Task: estimate the HSE06 result for ordered PbS$_{0.8}$Te$_{0.2}$ (P3m1).
Answer: calculated smallest direct gap 1.312 eV

Q: What does PBEsol give for Al5 As6 In1 (P$\bar{3}$1m)?
A: The longitudinal speed of sound in a polycrystal is 4.967 km/s, the transverse speed of sound in a polycrystal is 2.451 km/s and the elastic Debye temperature is 307.6 K.